Calculated properties

[r2SCAN+D4] Ba2YbTaO6 (Fm-3m): spin moment at the Yb site = 0.94 μ_B
[DFT-LDA] Pb2Nb2O3(SeO3)4 (C2/c): a-axis lattice constant = 26.401 angstrom, unit cell dimension b = 6.853 angstrom, lattice parameter c = 7.527 angstrom, lattice angle β = 93.79 °